Computed values

| formula | space group | case | method | result |
|---|---|---|---|---|
| ordered In₀.₆Al₀.₄P(100) slab | I4̄m2, #119 | 4.0 Å film | PBE | electron affinity (EA) 3.84 eV |
| La₂Sb(100) slab | I4/mmm, #139 | 7.0 Å film | PBE | work function 2.79 eV |